DFT results

The (001) surface of SrNi2Si2 (Cmcm) (ending in half a plane of Sr over Si) was studied in r2SCAN meta-GGA, where its displacement of surface strontium atoms away from the middle of the slab equals -0.30 Å.
Within r2SCAN meta-GGA, the (010) surface of orthorhombic TiSi (titanium silicide) (Cmcm, No. 63) (top layer Ti, then Si) is found to have a direction-averaged surface stress (tensile positive) of -0.3 N/m.
The point defect Pb_Bi in monoclinic Bi4Ti3O12 (site 2a: 0.45 0.25 0.74) was studied in DD-RSH-CAM, where its (+/-) transition level above the valence band equals 1.41 eV and its (+/-) transition level below the conduction band equals 2.98 eV.
The point defect Al_Zr in tetragonal ordered Hf0.75Zr0.25O2 (I-42m, No. 121) was studied in DD-RSH-CAM, where its (+/-) transition level above the valence band equals 2.24 eV and its (+/-) transition level below the conduction band equals 4.97 eV.
The point defect Va_Ba (q = 0) in monoclinic Ba8V7O22 (barium vanadium oxide) (C2/m, No. 12) (Ba-rich chemical potentials, position 4i, (x, y, z) = (0.18, 0, 0.54)) was studied in r2SCAN+U, where its energy of formation equals 3.75 eV.
Within r2SCAN meta-GGA, the point defect v_In (q = 0) in monoclinic ordered In0.25Al0.75N (Cm, No. 8) (In-rich) is found to have a formation energy without structural relaxation of 6.06 eV and a total moment difference (final − initial) of 3 Bohr magnetons.
Within HSE06 hybrid DFT, the (100) surface of Sn3O4 (P21/c) (ending in Sn over O, O, Sn and O, from the bulk band edges) is found to have an ionization energy of 5.45 eV.
Within r2SCAN meta-GGA, the (11-1) surface of monoclinic Ag2PbO2 (silver lead oxide) (C2/c, No. 15) (top layer half a layer of Ag, then PbO) is found to have a displacement of surface silver atoms away from the middle of the slab of -0.05 Å.
Within r2SCAN with HSE06 band edges, the point defect La_In in bixbyite In2O3 (Ia-3, No. 206) (24d site (0.28, 0, 0.25), growth conditions most favorable to the defect) is found to have a defect formation energy at the valence band maximum (q = +2) of 0.57 eV, a defect formation energy at the valence band maximum (q = +1) of 0.56 eV and a defect formation energy at the valence band maximum (q = 0) of 1.07 eV.
Within r2SCAN meta-GGA, the (100) surface of Li2AlO(BO3) (P21/c) (ending in O over Li) is found to have a displacement of surface oxygen atoms away from the middle of the slab of -0.22 Å.
Within r2SCAN meta-GGA, the (100) surface of monoclinic Y4Mg3Ru2 intermetallic (P2/m, No. 10) (top layer Y, then Mg) is found to have a work function φ of 2.64 eV.
The (100) surface of TbNiAl2 (Cmcm) (ending in TbNiAl2 over TbNiAl2) was studied in r2SCAN meta-GGA, where its displacement of surface terbium atoms away from the middle of the slab equals -0.05 Å, its displacement of surface aluminum atoms away from the middle of the slab equals 0.01 Å and its displacement of surface nickel atoms away from the middle of the slab equals -0.08 Å.
Vacancy-mediated strontium self-diffusion in SrF2 (strontium fluoride) (fluorite-type, doubly negative) was studied in CCSD(T) embedded in RPA+ (remark: not checked against measurements), where its 1NN hop barrier (d = 4.09 Å) equals 2.30 eV.
triclinic Ag2Te4O11 (001) (P-1, No. 2) (top layer half a layer of Te, then Ag, from the bulk band edges) was studied in HSE06 hybrid DFT, where its ionization energy equals 6.63 eV.
Within r2SCAN with HSE06 band edges, the point defect Al_Mg in orthorhombic MgCd2ZnO4 (magnesium cadmium zinc oxide) (Imma, No. 74) (growth conditions giving the lowest defect formation energy) (remark: further charges may be stable) is found to have a defect formation energy at the valence band maximum (q = +1) of -1.42 eV and a defect formation energy at the valence band maximum (q = 0) of 0.49 eV.
triclinic NbS3 (100) (top layer S, then S and Nb) was studied in r2SCAN+rVV10, where its calculated surface electronic gap equals 0.47 eV.